Within r²SCAN molecular dynamics, the recoil ejection of OH from the surface of (101) face of α-cristobalite SiO2 carrying 2.4 OTMS and 2.4 OH per nm² (kick along the outward normal to the group OH as a whole, which has 1 O-Si bond to the surface and whose O lies 4.38 Å below the highest atom, 1.63 nm² cell at 0 K, one trajectory after a recoil of 7.402 eV) is found to have a potential energy gained by the system at time 6.15 fs of 1.83 eV, a potential energy gained by the system at time 13.6 fs of 3.80 eV, a potential energy gained by the system at time 22.52 fs of 5.05 eV, a potential energy gained by the system at time 34.52 fs of 5.64 eV, a potential energy gained by the system at time 49.52 fs of 6.05 eV and a potential energy gained by the system at time 67.52 fs of 6.35 eV. Within r²SCAN ΔSCF on r²SCAN+rVV10 geometries, a Cl atom (bonded to 2 In of the surface) of reacted ZrCl4 (split into Cl3Zr (on In and O) and Cl (on In)) on adsorbate-free In2O3(111) in the bixbyite structure (coverage 0.56 per nm²) (remark: its lab check passed, but had no case like this; other products may be lower) is found to have a BE(Cl 2p3/2) relative to E_vac of the surface prior to adsorption (single-line experimental calibration) of 203.33 eV. An ordered monolayer of the phosphonic acid C18H39O3P (R-PO(OH)2 → RPO3* + H2, R = octadecyl) on bare Pt(111) (5 molecules per nm², 1 per cell) was studied in rev-vdW-DF2, where its count of tail torsion angles in the gauche state equals 0 per cell, its average number of bonds between adsorbate and surface, N_b equals 3 per molecule and its average O–Pt bond length (molecule–surface) equals 2.06 Å. 3-atom Sb cluster on the Ir(111) surface (lowest form found, unreacted with the surface) was studied in RPBE (remark: the same calculation in r2SCAN+rVV10 missed its lab check), where its energy released per atom when isolated adatoms aggregate into the cluster (positive if exothermic) equals -0.09 eV, its single-atom removal energy, referenced to an isolated adatom on the surface equals -0.19 eV and its per-atom atomisation energy of the adsorbed cluster into gas-phase atoms, leaving the clean slab equals 3.89 eV.